Relaxed structures from a DFT study of Be on Ga's site at the threading edge (a-type) dislocation in GaN (P63mc)

They can include metastable forms and reference structures, such as a clean host or a free molecule. Learned potentials proposed many of the starting structures, and made any amorphous part.

The defect in the dipole's cell (BeGa339N340, charge -1), relaxed in r2SCAN:
680
Lattice="27.1075 0 -0.0001 1.6682 27.6389 -0.0003 0 0 10.3674" pbc="T T T"
Ga 19.423 0.171 0
Ga 16.037 0.346 0.003
Ga 26.188 0.343 0
Ga 2.499 0.537 0.001
Ga 12.645 0.547 0.001
Ga 5.9 0.699 0.001
Ga 9.262 0.707 0.001
Ga 17.805 2.95 -0.001
Ga 21.116 2.887 -0.001
Ga 0.701 3.082 -0.001
Ga 14.448 3.112 -0.001
Ga 4.123 3.284 0
Ga 7.588 3.47 0.001
Ga 18.036 8.449 -0.001
Ga 21.158 8.383 -0.001
Ga 24.29 8.402 0
Ga 27.401 8.51 0
Ga 14.954 8.591 -0.001
Ga 3.332 8.719 0
Ga 19.643 11.197 -0.001
Ga 22.71 11.159 -0.001
Ga 25.771 11.238 0
Ga 4.571 17.336 -0.001
Ga 13.781 17.261 0
Ga 7.649 17.411 0
Ga 10.732 17.383 0.001
Ga 15.43 19.996 -0.001
Ga 12.336 20.119 0.001
Ga 6.071 20.153 0
Ga 9.208 20.176 0.001
Ga 7.61 22.913 -0.001
Ga 10.846 22.901 -0.001
Ga 22.696 24.97 0.007
Ga 19.29 25.207 0.013
Ga 15.897 25.421 -0.001
Ga 5.922 25.589 -0.001
Ga 9.241 25.64 0
Ga 12.552 25.58 -0.001
Ga 21.315 19.356 0.126
Be 20.265 22.663 0.152
N 20.434 22.519 1.738
N 21.158 8.388 1.949
N 24.292 8.406 1.949
N 18.034 8.458 1.949
N 27.405 8.521 1.947
N 14.947 8.608 1.947
N 3.337 8.738 1.94
N 11.934 8.824 1.936
N 6.165 9.147 1.895
N 9.12 9.206 1.887
N 19.648 11.209 1.94
N 22.709 11.169 1.94
N 25.763 11.251 1.94
N 16.62 11.362 1.942
N 1.66 11.459 1.939
N 13.629 11.569 1.939
N 4.592 11.775 1.926
N 10.695 11.842 1.923
N 7.636 11.93 1.919
N 21.191 13.95 1.929
N 24.223 13.971 1.929
N 18.191 14.111 1.935
N 27.21 14.183 1.935
N 15.212 14.329 1.939
N 3.065 14.462 1.935
N 12.233 14.543 1.936
N 6.102 14.631 1.933
N 9.184 14.655 1.933
N 22.715 16.662 1.907
N 19.742 16.836 1.924
N 25.674 16.883 1.924
N 16.782 17.091 1.938
N 1.527 17.174 1.936
N 4.563 17.349 1.939
N 13.782 17.276 1.94
N 7.645 17.42 1.94
N 10.733 17.394 1.941
N 24.112 19.534 1.888
N 21.331 19.569 1.939
N 18.424 19.833 1.927
N 27.016 19.879 1.93
N 15.404 20.004 1.94
N 2.961 20.057 1.94
N 12.325 20.124 1.945
N 6.071 20.155 1.945
N 9.204 20.178 1.946
N 24.939 22.463 1.938
N 28.224 22.684 1.946
N 22.776 0.145 1.969
N 19.429 0.16 1.97
N 16.026 0.339 1.967
N 26.192 0.311 1.964
N 2.5 0.505 1.964
N 12.639 0.524 1.966
N 5.898 0.679 1.97
N 9.256 0.69 1.97
N 17.806 2.935 1.965
N 21.118 2.875 1.963
N 24.433 2.909 1.963
N 0.703 3.053 1.964
N 14.442 3.095 1.964
N 4.123 3.252 1.968
N 11.039 3.292 1.969
N 7.585 3.462 1.982
N 19.511 5.635 1.958
N 22.76 5.617 1.958
N 16.248 5.73 1.96
N 26.032 5.68 1.96
N 2.252 5.835 1.964
N 12.932 5.902 1.964
N 5.669 6.107 1.975
N 9.52 6.177 1.974
N 17.29 22.639 1.952
N 4.368 22.83 1.951
N 14.061 22.803 1.953
N 7.608 22.903 1.953
N 10.836 22.894 1.954
N 22.766 24.98 1.98
N 19.254 25.236 1.975
N 26.26 25.206 1.964
N 2.566 25.413 1.959
N 15.88 25.406 1.961
N 5.922 25.568 1.96
N 9.237 25.624 1.962
N 12.543 25.565 1.961
Ga 18.944 21.652 2.502
Ga 20.917 24.138 2.53
Ga 19.452 2.008 2.592
Ga 22.773 1.998 2.591
Ga 26.149 2.146 2.593
Ga 16.089 2.167 2.594
Ga 2.45 2.338 2.596
Ga 12.703 2.36 2.596
Ga 5.884 2.532 2.599
Ga 9.287 2.546 2.599
Ga 21.13 4.716 2.592
Ga 17.858 4.776 2.592
Ga 24.406 4.751 2.592
Ga 0.621 4.885 2.594
Ga 14.548 4.926 2.593
Ga 4.014 5.082 2.6
Ga 11.164 5.128 2.597
Ga 7.572 5.321 2.637
Ga 19.574 7.475 2.593
Ga 22.731 7.456 2.593
Ga 25.886 7.517 2.594
Ga 16.438 7.568 2.594
Ga 1.903 7.656 2.596
Ga 13.346 7.722 2.594
Ga 4.935 7.869 2.597
Ga 10.348 7.929 2.593
Ga 21.167 10.223 2.592
Ga 24.259 10.241 2.593
Ga 18.09 10.296 2.593
Ga 27.328 10.357 2.593
Ga 15.056 10.451 2.592
Ga 3.232 10.576 2.591
Ga 12.066 10.662 2.589
Ga 6.151 10.942 2.591
Ga 9.148 10.988 2.588
Ga 19.65 13.039 2.588
Ga 22.711 12.994 2.588
Ga 25.77 13.078 2.589
Ga 16.639 13.203 2.589
Ga 1.664 13.298 2.589
Ga 13.657 13.413 2.588
Ga 4.627 13.589 2.591
Ga 10.683 13.65 2.591
Ga 7.65 13.727 2.591
Ga 21.184 15.766 2.58
Ga 24.245 15.783 2.582
Ga 18.194 15.95 2.581
Ga 27.232 16.014 2.586
Ga 15.229 16.177 2.587
Ga 3.091 16.29 2.59
Ga 6.121 16.448 2.592
Ga 12.23 16.369 2.591
Ga 9.185 16.473 2.592
Ga 22.686 18.46 2.559
Ga 19.808 18.691 2.564
Ga 25.655 18.697 2.583
Ga 16.872 18.943 2.582
Ga 1.486 19.01 2.587
Ga 13.838 19.112 2.589
Ga 4.54 19.178 2.59
Ga 7.644 19.248 2.591
Ga 10.755 19.223 2.591
Ga 26.683 21.689 2.58
Ga 15.648 21.832 2.577
Ga 2.785 21.881 2.584
Ga 6.008 21.985 2.587
Ga 9.222 22.01 2.589
Ga 12.431 21.956 2.586
Ga 24.573 24.274 2.586
Ga 17.531 24.455 2.574
Ga 28.021 24.503 2.585
Ga 14.181 24.634 2.585
Ga 4.279 24.659 2.587
Ga 7.592 24.738 2.589
Ga 10.88 24.73 2.589
Ga 22.755 26.859 2.587
Ga 19.353 27.041 2.591
Ga 26.185 27.042 2.589
Ga 2.501 27.242 2.591
Ga 15.964 27.234 2.59
Ga 5.899 27.407 2.592
Ga 12.588 27.406 2.592
Ga 9.248 27.469 2.593
Ga 7.66 8.44 2.718
Ga 23.695 21.203 2.666
N 19.578 7.474 4.541
N 22.731 7.458 4.541
N 25.882 7.518 4.539
N 16.447 7.562 4.539
N 1.889 7.65 4.535
N 13.369 7.707 4.533
N 4.907 7.847 4.526
N 10.388 7.901 4.521
N 7.668 8.151 4.513
N 21.167 10.212 4.535
N 24.264 10.231 4.534
N 18.085 10.28 4.535
N 27.338 10.342 4.533
N 15.05 10.429 4.534
N 3.245 10.557 4.53
N 12.059 10.64 4.528
N 6.17 10.897 4.509
N 9.137 10.948 4.504
N 19.641 13.016 4.527
N 22.716 12.976 4.526
N 25.788 13.058 4.527
N 16.623 13.175 4.53
N 1.684 13.276 4.529
N 13.641 13.388 4.531
N 4.646 13.563 4.523
N 10.67 13.626 4.523
N 7.653 13.705 4.519
N 21.18 15.733 4.513
N 24.264 15.756 4.512
N 18.172 15.911 4.52
N 27.248 15.994 4.524
N 15.214 16.149 4.531
N 3.107 16.268 4.529
N 12.217 16.348 4.531
N 6.129 16.432 4.529
N 9.181 16.457 4.53
N 22.724 18.404 4.472
N 19.767 18.612 4.494
N 25.643 18.689 4.51
N 16.868 18.912 4.53
N 1.485 18.992 4.53
N 13.833 19.094 4.536
N 4.542 19.167 4.535
N 7.644 19.239 4.537
N 10.751 19.212 4.537
N 23.514 21.287 4.515
N 18.894 21.615 4.503
N 26.658 21.692 4.54
N 15.647 21.824 4.544
N 2.78 21.884 4.543
N 6.006 21.99 4.544
N 9.221 22.013 4.545
N 12.431 21.956 4.545
N 20.959 24.247 4.523
N 19.451 2.038 4.558
N 22.78 2.028 4.557
N 16.09 2.195 4.557
N 26.154 2.182 4.554
N 2.453 2.374 4.559
N 12.701 2.39 4.56
N 5.886 2.557 4.568
N 9.285 2.569 4.569
N 21.132 4.733 4.551
N 17.86 4.793 4.551
N 24.407 4.771 4.551
N 0.619 4.91 4.552
N 14.555 4.945 4.552
N 4.012 5.111 4.561
N 11.169 5.152 4.561
N 7.578 5.333 4.594
N 24.584 24.305 4.559
N 17.529 24.482 4.552
N 28.022 24.528 4.551
N 4.28 24.681 4.551
N 10.878 24.744 4.552
N 14.178 24.652 4.551
N 7.592 24.755 4.551
N 22.765 26.899 4.566
N 19.36 27.08 4.561
N 26.194 27.082 4.556
N 2.505 27.278 4.554
N 15.961 27.266 4.557
N 5.902 27.435 4.557
N 12.584 27.431 4.558
N 9.248 27.49 4.559
Ga 19.429 0.181 5.187
Ga 22.775 0.171 5.183
Ga 26.19 0.345 5.184
Ga 16.034 0.354 5.189
Ga 2.5 0.537 5.185
Ga 12.645 0.546 5.185
Ga 5.901 0.699 5.185
Ga 9.262 0.706 5.185
Ga 21.117 2.89 5.183
Ga 24.433 2.931 5.182
Ga 17.806 2.952 5.183
Ga 0.702 3.083 5.183
Ga 14.448 3.114 5.184
Ga 4.124 3.284 5.184
Ga 11.043 3.32 5.183
Ga 7.588 3.47 5.185
Ga 19.512 5.64 5.181
Ga 22.759 5.625 5.181
Ga 16.254 5.736 5.179
Ga 26.027 5.691 5.18
Ga 2.245 5.848 5.177
Ga 12.943 5.908 5.174
Ga 5.673 6.129 5.173
Ga 9.518 6.206 5.17
Ga 18.036 8.448 5.183
Ga 21.158 8.382 5.183
Ga 24.29 8.401 5.183
Ga 27.402 8.51 5.184
Ga 14.954 8.591 5.183
Ga 3.332 8.719 5.184
Ga 11.947 8.801 5.181
Ga 6.203 9.092 5.165
Ga 9.098 9.151 5.159
Ga 19.643 11.195 5.183
Ga 22.71 11.157 5.183
Ga 25.772 11.237 5.184
Ga 16.612 11.342 5.182
Ga 1.672 11.441 5.182
Ga 13.623 11.547 5.18
Ga 4.615 11.748 5.178
Ga 10.68 11.814 5.177
Ga 7.641 11.906 5.176
Ga 21.186 13.932 5.181
Ga 24.232 13.955 5.182
Ga 18.177 14.088 5.181
Ga 27.225 14.167 5.18
Ga 15.2 14.308 5.18
Ga 3.085 14.441 5.181
Ga 12.221 14.523 5.182
Ga 6.114 14.615 5.181
Ga 9.182 14.641 5.181
Ga 22.72 16.636 5.178
Ga 19.724 16.791 5.18
Ga 25.678 16.878 5.174
Ga 16.777 17.073 5.179
Ga 1.537 17.156 5.18
Ga 4.571 17.336 5.183
Ga 13.778 17.259 5.183
Ga 7.648 17.411 5.184
Ga 10.731 17.383 5.184
Ga 24.065 19.573 5.152
Ga 18.452 19.819 5.188
Ga 26.995 19.867 5.176
Ga 2.952 20.05 5.182
Ga 15.423 19.991 5.184
Ga 12.334 20.118 5.185
Ga 6.07 20.153 5.184
Ga 9.207 20.176 5.184
Ga 24.879 22.462 5.156
Ga 17.326 22.644 5.183
Ga 28.204 22.693 5.173
Ga 4.363 22.841 5.18
Ga 14.082 22.809 5.183
Ga 7.609 22.913 5.183
Ga 10.845 22.901 5.183
Ga 22.751 25.012 5.193
Ga 19.276 25.243 5.191
Ga 26.25 25.24 5.183
Ga 2.561 25.442 5.182
Ga 15.897 25.421 5.183
Ga 5.923 25.589 5.183
Ga 9.241 25.64 5.184
Ga 12.553 25.58 5.183
Ga 21.308 19.28 5.303
Ga 20.402 22.568 5.285
N 26.193 0.311 7.148
N 2.5 0.505 7.148
N 12.64 0.522 7.149
N 17.807 2.933 7.148
N 21.118 2.874 7.147
N 24.433 2.909 7.147
N 0.703 3.053 7.147
N 14.444 3.092 7.149
N 19.511 5.634 7.142
N 22.76 5.616 7.142
N 16.248 5.729 7.144
N 26.031 5.68 7.143
N 2.252 5.835 7.148
N 12.933 5.901 7.148
N 21.158 8.387 7.133
N 24.292 8.406 7.132
N 18.034 8.457 7.133
N 27.405 8.521 7.131
N 14.947 8.607 7.131
N 3.337 8.738 7.124
N 11.935 8.823 7.12
N 6.165 9.147 7.078
N 9.12 9.206 7.07
N 19.648 11.209 7.124
N 22.709 11.169 7.123
N 25.763 11.251 7.123
N 16.619 11.361 7.126
N 1.66 11.46 7.123
N 13.629 11.569 7.123
N 4.592 11.775 7.11
N 10.695 11.842 7.107
N 7.636 11.93 7.103
N 21.192 13.95 7.113
N 24.222 13.971 7.113
N 18.191 14.11 7.119
N 27.209 14.183 7.118
N 15.212 14.329 7.123
N 3.065 14.462 7.119
N 12.233 14.543 7.119
N 6.102 14.631 7.117
N 9.184 14.655 7.117
N 22.716 16.665 7.094
N 19.739 16.832 7.109
N 25.673 16.883 7.106
N 16.783 17.09 7.121
N 1.526 17.174 7.12
N 4.563 17.349 7.123
N 13.783 17.276 7.124
N 7.646 17.42 7.124
N 10.733 17.394 7.125
N 21.322 19.545 7.1
N 24.108 19.537 7.068
N 18.429 19.84 7.12
N 27.016 19.88 7.115
N 15.408 20.003 7.124
N 2.961 20.057 7.124
N 12.327 20.124 7.129
N 6.072 20.155 7.128
N 9.205 20.178 7.13
N 20.528 22.457 7.102
N 24.943 22.466 7.115
N 17.318 22.63 7.136
N 28.226 22.685 7.128
N 4.369 22.83 7.134
N 14.069 22.802 7.136
N 7.609 22.903 7.137
N 10.839 22.893 7.138
N 26.262 25.206 7.148
N 2.566 25.413 7.142
N 15.885 25.402 7.143
N 5.923 25.568 7.144
N 9.237 25.624 7.146
N 12.545 25.564 7.145
N 22.777 0.145 7.153
N 19.43 0.156 7.154
N 16.03 0.33 7.151
N 5.899 0.679 7.153
N 9.257 0.689 7.154
N 4.123 3.252 7.152
N 11.04 3.291 7.153
N 7.585 3.462 7.166
N 5.67 6.107 7.159
N 9.52 6.176 7.158
N 22.766 24.976 7.17
N 19.273 25.212 7.153
Ga 19.452 2.006 7.778
Ga 22.773 1.998 7.777
Ga 26.149 2.146 7.777
Ga 16.091 2.162 7.779
Ga 2.451 2.338 7.78
Ga 12.704 2.358 7.78
Ga 5.885 2.532 7.783
Ga 9.288 2.545 7.783
Ga 21.13 4.716 7.776
Ga 17.858 4.775 7.776
Ga 24.406 4.751 7.776
Ga 0.621 4.885 7.777
Ga 14.549 4.924 7.777
Ga 4.014 5.082 7.783
Ga 11.164 5.127 7.781
Ga 7.572 5.321 7.821
Ga 19.574 7.475 7.777
Ga 22.731 7.456 7.777
Ga 25.886 7.517 7.778
Ga 16.438 7.567 7.778
Ga 1.903 7.656 7.78
Ga 13.346 7.721 7.778
Ga 4.935 7.869 7.781
Ga 10.348 7.929 7.777
Ga 21.167 10.222 7.776
Ga 24.259 10.241 7.777
Ga 18.09 10.296 7.777
Ga 27.328 10.357 7.777
Ga 15.056 10.45 7.776
Ga 3.232 10.576 7.775
Ga 12.066 10.661 7.772
Ga 6.151 10.942 7.774
Ga 9.148 10.988 7.772
Ga 19.65 13.038 7.773
Ga 22.711 12.994 7.772
Ga 25.77 13.078 7.773
Ga 16.639 13.203 7.773
Ga 1.663 13.298 7.772
Ga 13.657 13.413 7.772
Ga 4.627 13.589 7.775
Ga 10.683 13.65 7.775
Ga 7.65 13.727 7.775
Ga 21.184 15.765 7.765
Ga 24.245 15.783 7.767
Ga 18.192 15.947 7.768
Ga 27.232 16.014 7.769
Ga 15.229 16.177 7.772
Ga 3.091 16.29 7.774
Ga 6.121 16.449 7.776
Ga 12.231 16.37 7.775
Ga 9.185 16.473 7.776
Ga 22.686 18.465 7.751
Ga 19.807 18.684 7.758
Ga 25.653 18.697 7.763
Ga 16.873 18.942 7.773
Ga 1.486 19.01 7.771
Ga 13.84 19.113 7.774
Ga 4.54 19.178 7.774
Ga 7.645 19.248 7.775
Ga 10.756 19.224 7.775
Ga 18.939 21.638 7.8
Ga 26.687 21.69 7.765
Ga 15.657 21.831 7.766
Ga 2.786 21.881 7.768
Ga 6.008 21.985 7.771
Ga 9.223 22.01 7.772
Ga 12.435 21.956 7.771
Ga 20.928 24.149 7.837
Ga 24.578 24.272 7.779
Ga 17.532 24.453 7.766
Ga 28.022 24.503 7.77
Ga 14.182 24.633 7.771
Ga 4.28 24.659 7.771
Ga 7.593 24.738 7.773
Ga 10.881 24.729 7.773
Ga 22.756 26.859 7.779
Ga 19.358 27.029 7.78
Ga 26.186 27.042 7.774
Ga 2.501 27.242 7.775
Ga 15.965 27.231 7.776
Ga 5.899 27.407 7.776
Ga 12.588 27.405 7.776
Ga 9.249 27.468 7.776
Ga 7.66 8.44 7.902
Ga 23.719 21.204 7.864
N 19.45 2.033 9.742
N 22.777 2.022 9.742
N 16.091 2.191 9.741
N 26.152 2.18 9.738
N 2.453 2.374 9.742
N 12.701 2.391 9.744
N 21.131 4.731 9.735
N 17.86 4.792 9.735
N 24.406 4.769 9.735
N 0.618 4.91 9.736
N 14.555 4.944 9.736
N 4.011 5.111 9.745
N 11.169 5.152 9.745
N 19.578 7.474 9.725
N 22.73 7.457 9.725
N 25.881 7.517 9.723
N 1.888 7.65 9.719
N 16.447 7.562 9.723
N 13.369 7.707 9.717
N 4.907 7.847 9.71
N 10.388 7.901 9.705
N 7.668 8.151 9.697
N 21.167 10.212 9.718
N 24.264 10.231 9.718
N 18.085 10.281 9.718
N 27.337 10.342 9.717
N 15.051 10.43 9.718
N 3.245 10.556 9.714
N 12.06 10.641 9.712
N 6.17 10.897 9.693
N 9.138 10.948 9.688
N 19.641 13.018 9.711
N 22.715 12.978 9.71
N 25.786 13.06 9.711
N 16.626 13.179 9.714
N 1.685 13.274 9.713
N 13.643 13.389 9.715
N 4.647 13.563 9.707
N 10.671 13.626 9.706
N 7.654 13.705 9.703
N 21.179 15.739 9.696
N 24.26 15.762 9.697
N 18.179 15.921 9.706
N 27.25 15.991 9.707
N 15.22 16.153 9.716
N 3.108 16.268 9.712
N 12.22 16.349 9.715
N 6.129 16.432 9.713
N 9.182 16.457 9.713
N 22.713 18.422 9.665
N 19.783 18.639 9.686
N 25.653 18.68 9.691
N 16.881 18.923 9.715
N 1.489 18.99 9.714
N 13.837 19.095 9.72
N 4.544 19.166 9.719
N 7.645 19.239 9.721
N 10.753 19.213 9.721
N 23.554 21.268 9.702
N 26.668 21.692 9.725
N 15.651 21.829 9.727
N 2.784 21.884 9.726
N 6.007 21.99 9.728
N 9.222 22.013 9.729
N 12.432 21.957 9.729
N 24.578 24.298 9.745
N 17.519 24.492 9.734
N 28.021 24.528 9.735
N 4.28 24.681 9.735
N 10.877 24.745 9.735
N 14.176 24.653 9.735
N 7.592 24.755 9.735
N 19.358 27.066 9.745
N 26.191 27.079 9.74
N 2.504 27.278 9.738
N 15.959 27.268 9.74
N 5.901 27.435 9.741
N 12.583 27.432 9.742
N 9.248 27.491 9.742
N 5.886 2.557 9.752
N 9.285 2.569 9.753
N 7.578 5.333 9.778
N 18.948 21.68 9.757
N 20.904 24.163 9.787
N 22.755 26.882 9.753
Ga 6.203 9.091 10.348
Ga 9.098 9.151 10.343
Ga 24.08 19.562 10.338
Ga 24.885 22.459 10.344
Ga 22.766 0.159 10.366
Ga 24.431 2.928 10.366
Ga 11.043 3.321 10.366
Ga 19.512 5.64 10.365
Ga 22.758 5.624 10.365
Ga 16.254 5.735 10.363
Ga 26.026 5.69 10.364
Ga 2.245 5.848 10.36
Ga 12.943 5.908 10.357
Ga 5.673 6.129 10.357
Ga 9.518 6.207 10.353
Ga 11.948 8.801 10.364
Ga 16.613 11.345 10.366
Ga 1.672 11.44 10.365
Ga 13.624 11.548 10.364
Ga 4.615 11.747 10.362
Ga 10.681 11.815 10.361
Ga 7.641 11.906 10.36
Ga 21.186 13.938 10.364
Ga 24.23 13.958 10.365
Ga 18.18 14.095 10.364
Ga 27.226 14.165 10.364
Ga 15.202 14.312 10.364
Ga 3.086 14.44 10.364
Ga 12.222 14.523 10.366
Ga 6.114 14.615 10.365
Ga 9.182 14.641 10.365
Ga 22.714 16.649 10.358
Ga 19.731 16.814 10.362
Ga 25.681 16.873 10.359
Ga 16.783 17.084 10.363
Ga 1.538 17.155 10.363
Ga 18.469 19.868 10.362
Ga 26.998 19.866 10.358
Ga 2.953 20.05 10.366
Ga 17.351 22.649 10.366
Ga 28.208 22.694 10.357
Ga 4.364 22.842 10.364
Ga 14.087 22.809 10.365
Ga 26.242 25.236 10.366
Ga 2.56 25.442 10.366
